trigonal CdMgTe2 (No. 156) | PBE | formation energy: -0.7 eV/atom
tetragonal Zn2SSe (No. 115) | PBEsol | formation energy: -0.7 eV/atom
monoclinic Ge4S6TeSe (No. 6) | PBE+D3(BJ) | formation energy: -0.3 eV/atom
W2MoTaS8 (P-6m2) | PBE+D3(BJ) | formation energy: -1.0 eV/atom
Ta3VO10 (Pm) | LDA | formation energy: -2.9 eV/atom
orthorhombic Tl3B2Ta2NbO12 (No. 38) | r2SCAN | formation energy: -2.5 eV/atom
orthorhombic SnSi3CGe3 (No. 25) | PBE | formation energy: 0.3 eV/atom
trigonal Hf2Se3Te (No. 156) | r2SCAN (remark: doubtful: it includes the strain energy of another functional's geometry) | formation energy: -1.2 eV/atom
Nb3WS4Se4, 2D sheet | LDA | formation energy: -0.9 eV/atom
tetragonal CdFe4P4S (No. 139) | PBE (remark: doubtful: it includes the strain energy of another functional's geometry) | formation energy: 0.2 eV/atom
monoclinic Ta2Mo2S5Te3 (No. 8) | r2SCAN+D3(BJ)-ATM (remark: doubtful: it includes the strain energy of another functional's geometry) | formation energy: -0.8 eV/atom
cubic ThC12 (No. 225) | r2SCAN | formation energy: 1.9 eV/atom